[rev-vdW-DF2] SSe3SnTi [Pm], freestanding sheet, 2 ML: density of states within about 0.2 eV of the Fermi energy = 0.220 states/eV per atom
[HSE] Ge6NbTi2(001) surface [C222], t_film = 20.2 Å: density of states within about 0.2 eV of the Fermi energy = 0.390 states/eV per atom
[r2SCAN+rVV10] MnFeB3 [Cmcm], (001) surface, 10.3 Å film: density of states within about 0.2 eV of the Fermi energy = 0.341 states/eV per atom, spin polarization near the Fermi level = -27.43 %, maximum atom-resolved spin moment = 2.963 μ_B
[HSE] Nb3Ti7, thin film exposing the (100) face, around 13 Å in thickness, indices relative to the ordered structure's axes, outermost Ti exchanged for Zr: density of states within about 0.2 eV of the Fermi energy = 0.996 states/eV per atom
[r2SCAN+SOC] Pd8Te(110) surface [I4/mmm], t_film = 11.7 Å: density of states within about 0.2 eV of the Fermi energy = 1.056 states/eV per atom
[HSE] AgLaZn2(100) surface [Pnma], t_film = 10.5 Å: density of states within about 0.2 eV of the Fermi energy = 0.527 states/eV per atom
[HSE03] tetragonal triuranium silicide(101) surface, t_film = 9.7 Å: density of states within about 0.2 eV of the Fermi energy = 1.326 states/eV per atom
[GGA-PBEsol] GaGeMg4Pt2 [P-6m2]: density of states within about 0.2 eV of the Fermi energy = 0.165 states/eV per atom, Hill-averaged shear modulus GH = 58.43 GPa, aggregate Young's modulus Y (VRH) = 145.9 GPa, stiffness matrix element C11 = 205.6 GPa, stiffness matrix element C12 = 95.56 GPa, stiffness matrix element C13 = 31.10 GPa
[r²SCAN] BaSr4Ca8 [C2/m], (110) surface, 15.5 Å film: density of states within about 0.2 eV of the Fermi energy = 1.256 states/eV per atom
[v2-sregTM] C2TiV2 [R-3m]: density of states within about 0.2 eV of the Fermi energy = 0.348 states/eV per atom
[r²SCAN] Al2Ca4N, thin film exposing the (110) face, film thickness ~8 Å, plane indexed on the ordered lattice: density of states within about 0.2 eV of the Fermi energy = 0.401 states/eV per atom
[HSE] Cu2Pd3W [P4/mmm]: density of states within about 0.2 eV of the Fermi energy = 0.430 states/eV per atom
[MGGAC] AgAuSb(110) surface [F-43m], t_film = 13.6 Å: density of states within about 0.2 eV of the Fermi energy = 0.401 states/eV per atom
[r²SCAN] tungsten tetraboride(10-10) surface [P63/mmc], t_film = 5.1 Å: density of states within about 0.2 eV of the Fermi energy = 0.277 states/eV per atom
[SOGGA] Co2SnZr2 [P4/mbm]: density of states within about 0.2 eV of the Fermi energy = 0.805 states/eV per atom
[DFT-LDA] Au2Zr(100) surface [I4/mmm], t_film = 8.9 Å: density of states within about 0.2 eV of the Fermi energy = 0.685 states/eV per atom
[DFT-LDA] BZr2(11-20) surface [R3m], t_film = 9.5 Å (remark: doubtful: the cells may differ in a second way, such as a distortion that only some of them made, so their differences needn't come from the stated change): density of states within about 0.2 eV of the Fermi energy = 0.995 states/eV per atom
[rev-vdW-DF2] GaPtZr4(100) surface [I422], t_film = 13.3 Å: density of states within about 0.2 eV of the Fermi energy = 1.167 states/eV per atom
[r²SCAN] Bi4SeY5(100) surface [I4/m], t_film = 9.7 Å (remark: doubtful): density of states within about 0.2 eV of the Fermi energy = 0.400 states/eV per atom
[v2-sregTM] Au2BiSn(001) surface [Pmmn], t_film = 7.8 Å: density of states within about 0.2 eV of the Fermi energy = 0.404 states/eV per atom
[DFT-LDA] Co2PdSi2(100) surface [P4/mbm], t_film = 13.2 Å: density of states within about 0.2 eV of the Fermi energy = 0.666 states/eV per atom
[GGA-PBEsol] Sr2CoTcO6 [I4/m] (remark: not the ground state): density of states within about 0.2 eV of the Fermi energy = 0.529 states/eV per atom, spin polarization near the Fermi level = -82.03 %, stiffness matrix element C11 = 243.5 GPa, stiffness matrix element C12 = 85.23 GPa, stiffness matrix element C13 = 145.3 GPa, stiffness matrix element C33 = 206.3 GPa
[HSE] CrNi5Zn4(110) surface [P4/mmm], t_film = 5.5 Å (remark: doubtful: the cells may be in different spin or electronic states, so their differences needn't come from the stated change): density of states within about 0.2 eV of the Fermi energy = 0.272 states/eV per atom
[BEEF-vdW] BiO4Ru(001) surface [P21/c], t_film = 11.0 Å: density of states within about 0.2 eV of the Fermi energy = 0.517 states/eV per atom